DFT results

Compound	Case	Theory	Remark	Result
H₂ dissociation (H₂* → 2 H*) on Ru(0001) with 2.0 preadsorbed CH₂CHCHCH₂ per nm²	A = 1.02 nm²	rev-vdW-DF2	not checked against measurements; an adsorbed state may be short-lived	ΔE_rxn (species adsorbed separately) -0.72 eV
an O vacancy near the interface of amorphous HfO2 on amorphous Al2O3	1.7 Å into the amorphous HfO2 from interface 2, at a site bonded to 1 Al + 2 Hf	DFT-HSE06	one site in one model; shallow levels aren't counted; includes a wider rearrangement of the stack; the carrier is trapped on other atoms nearby; a lower structure may be missing	equilibrium trap charge state with E_F at E_v of a-HfO₂ 2 e; stable charge state with the Fermi level at the conduction band minimum of a-HfO₂ -1 e